Q: What does AM05 give for NbTaO$_5$ (No. 107) (remark: doubtful: it includes the strain energy of another functional's geometry)?
A: The E$_{form}$ is -2.62 eV atom⁻¹.

Q: What does DFT (PBEsol) give for TiLi$_5$NAs$_2$ (No. 123)?
A: The E$_{form}$ is -0.76 eV atom⁻¹.

Task: estimate the DFT (PBEsol) result for BePb$_4$S$_4$Se (No. 8).
Answer: E$_{form}$ -0.52 eV atom⁻¹

Task: estimate the PBE+U result for Co$_2$FeF$_9$ (No. 1).
Answer: E$_{form}$ -2.36 eV atom⁻¹

Task: estimate the DFT (PBE) result for RbCl3 (I4/mmm).
Answer: E$_{form}$ -0.67 eV atom⁻¹

Q: What does MACE-MPA-0 (machine-learned potential) give for ordered Ta$_{0.5}$Nb$_{0.5}$ (No. 65)?
A: The E$_{form}$ is -0.01 eV atom⁻¹.

Task: estimate the MACE-MPA-0 (machine-learned potential) result for δ-tungsten monocarbide.
Answer: E$_{form}$ -0.12 eV atom⁻¹
In experiments on WC (P-6m2), the formation enthalpy is -37.7 kJ/mol (298 K).

Q: What does DFT (PBE) give for NbTaLi$_2$S$_6$ (No. 146) (remark: doubtful: it includes the strain energy of another functional's geometry)?
A: The E$_{form}$ is -1.06 eV atom⁻¹.